Calculated properties

the Bethe-Salpeter equation (on r²SCAN's bands) predicts that Li60AgNb11O60 [P2/m] (gap: HSE06) has a BSE binding energy of the lowest singlet exciton of 1.232 eV and an exciton singlet–triplet splitting of 322.0 meV.

r2SCAN gives ZnMo2O7 [P21/c] a net magnetization of 0.0 Bohr magnetons per atom.

r2SCAN predicts that Sc2BO2 [R-3m] has a theoretical density of 4.04 g/cm³, a formation energy with respect to competing phases of 87 meV atom⁻¹, an E_coh of 6.74 eV atom⁻¹ and an electronic density of states at the Fermi level N(EF) of 0.17 per eV per atom.

HSE06 with spin-orbit coupling where it matters, at 300 K predicts that Al4Sb2Te2Se [#36] (carriers: holes) has a HSE06 hole DOS mass of 0.80 m0.

r2SCAN gives TiTaFeCoAs2 [P21/m] a modulus of rigidity of 85 GPa and a Young's modulus of elasticity of 221 GPa.

PBEsol predicts that SrAl3Si [P4/nmm] has a ΔHf of -0.2 eV atom⁻¹.

r²SCAN+U gives the (114) surface of scheelite-type YVO4 [I41/a] a γ_surf of 1.0 J/m².

r²SCAN+U+rVV10 gives SrCaCuO2I2 [#107] a largest atomic magnetic moment of 0.58 Bohr magnetons, a magnetization of 0.00 T and an energy change from FM to the most stable non-FM ordering of -165 meV per magnetic atom.

r2SCAN gives Ti4GeSi7 [P-1] a ΔHf of -0.5 eV atom⁻¹.

r²SCAN+U predicts that Ta2VO6 [P42/mnm] has a Gibbs free energy of OH adsorption of -0.17 eV, a η_OER of 1.46 V, a reaction Gibbs energy ΔG of the OH-to-O step of 0.40 eV and an absolute deviation of the OH* → O* reaction free energy from 1.6 eV of 1.20 eV.

r2SCAN predicts that Ti3CuAu2 [P4/nmm] has an atomic volume of 16 A^3/atom.

r2SCAN gives NaV3N4 [P-3m1] a largest atomic magnetic moment of 0.92 Bohr magnetons, a magnetization of 0.00 T, an absolute spin polarisation at the Fermi level of 0.00 % and an energy change from FM to the most stable non-FM ordering of -50 meV per magnetic atom.

r2SCAN predicts that G-phase Hf6Ni16Ge7(111) surface (treated as non-magnetic) has a γ_surf of 2.2 J/m².

r2SCAN predicts that WFe4Pb2 [#72] has a theoretical density of 11.09 g/cm³, a formation energy with respect to competing phases of 519 meV atom⁻¹, an E_coh of 4.09 eV atom⁻¹ and an electronic density of states at the Fermi level N(EF) of 0.69 per eV per atom.

derived from HSE06, and from the study of self-trapping (r²SCAN+rVV10, with the carrier's self-interaction removed), with any spin-orbit correction predicts that BiSbClF7 [#2] has a computed electron polaron level relative to the valence band maximum, with any spin-orbit correction to Eg of 1.34 eV.

r²SCAN+rVV10 gives TiBe3(02-21) surface [#166] a γ_surf of 2.8 J/m².